DFT results

## the reaction Ir(cod)(Cp)* → Ir(Cp)* + cod* on Ir(111) precovered with 5.6 NH per nm², 1.61 nm² cell, cod: 1,5-cyclooctadiene
rev-vdW-DF2 results
remark: this method missed its lab check on clean surfaces' barriers; the layer has a lower arrangement that the search missed; the search may have missed a lower arrangement of the layer; DFT didn't follow the whole path
forward activation barrier from the adsorbed reactant: 2.23 eV
apparent activation energy relative to the gas-phase reactant: 1.20 eV

## the reaction N2H4* → 2 NH2* on Ru(10-15) precovered with 1.8 PhEt per nm², 1.69 nm² cell, PhEt: ethylbenzene
RPBE//rev-vdW-DF2 results
forward activation barrier from the adsorbed reactant: 0.63 eV
transition-state energy relative to the separately adsorbed products: 3.12 eV

## elementary step SiH(CH3)3* → Si(CH3)3* + H* on F-covered Mo(110) with 10.7 preadsorbed F atoms per nm², A = 1.12 nm²
RPBE//rev-vdW-DF2 results
remark: the layer rearranges into a higher form than its reference, and a lower one may exist; the layer has a lower arrangement that the search missed
forward activation barrier from the adsorbed reactant: 0.43 eV